Calculated properties

crystal	space group	system	method	calculated lowest direct band-gap energy E_dir [eV]
MgCd2Zn2S5	R3m	-	DFT (PBE)	1.518
Ga3P2As	P3m1	+5.4% shear, axes [1-100] and [0001]	HSE06@PBE	1.930